Compound  Symmetry  Case  Theory  Result
Cs3CaInSn3 intermetallic  Pnma, orthorhombic  (001) facet  r2SCAN  ionisation energy 2.37 eV
SrYO2 (strontium yttrium oxide)  P21/m, monoclinic  -  r2SCAN  ρ 4.65 g/cm³; E_compound − E_competing phases 66 meV atom⁻¹; total DOS at the Fermi energy 0.10 per eV per atom